With PBE0, we obtain for tetragonal TiHfSr2O6 (I4/m, no. 87) (remark: doubtful: it includes the strain energy of another functional's geometry) a mixing enthalpy with respect to I4/mcm SrTiO3 and I4/mcm SrHfO3 of 7.790 meV atom⁻¹.